DFT results

Calculations on As on the S site (site 1 of 6) in NbWMoS6 in P3m1 (on 1 of 24 sublattice sites) with HSE06+D3(BJ) yield a density of states within about 0.4 eV of the Fermi energy of 0.192 states/eV per atom.

With r2SCAN meta-GGA, we obtain for Zr substituting for U in UFeC2 in P4/nmm (1 in 8) a density of states within about 0.4 eV of the Fermi energy of 0.885 states/eV per atom.

Calculations on a neutral N vacancy in Zr5Si3N in P-31m (54-atom cell) with HISS yield a density of states within about 0.4 eV of the Fermi energy of 0.341 states/eV per atom.

Calculations on L12 Ni3Ge with r²SCAN+rVV10+SOC yield a density of states within about 0.4 eV of the Fermi energy of 0.647 states/eV per atom.

Calculations on MgLaCu2Si2 in C2/m with r²SCAN+rVV10+SOC yield a density of states within about 0.4 eV of the Fermi energy of 0.340 states/eV per atom.

With DFT-LDA, we obtain for Zr8Ga3Co in P422 a density of states within about 0.4 eV of the Fermi energy of 1.272 states/eV per atom.

With r²SCAN+SOC, we obtain for a neutral missing La atom in LaAuGa2 in R-3m (simulation box of 32 atoms) a density of states within about 0.4 eV of the Fermi energy of 0.465 states/eV per atom.

Calculations on Ru substituting for Fe in MnFe2Ni2 in R-3m (1 in 14) with HSE06 hybrid DFT yield a density of states within about 0.4 eV of the Fermi energy of 0.283 states/eV per atom, a spin polarization near the Fermi level of -11.08 % and a max. atomic spin moment m_s of 4.009 Bohr magnetons.

With r²SCAN+SOC, we obtain for Ag2V3S6Se in P31m a density of states within about 0.4 eV of the Fermi energy of 0.464 states/eV per atom.

With DFT-LDA, we obtain for HfZrTi2S4Se4 in C2/m a density of states within about 0.4 eV of the Fermi energy of 0.340 states/eV per atom.

With r2SCAN meta-GGA, we obtain for Ba3Pd3Cu in C2/m a density of states within about 0.4 eV of the Fermi energy of 0.361 states/eV per atom.

Calculations on a neutral missing Pt atom (4-fold site) in Ca2Pt3NiSi4 in P-4m2 (simulation box of 30 atoms) with HSE06 hybrid DFT yield a density of states within about 0.4 eV of the Fermi energy of 0.363 states/eV per atom.